First-principles data

(102)-oriented Ca4 Si1 Te2 surface (Pnma, orthorhombic) by DFT-r2SCAN => surface energy 0.50 J/m²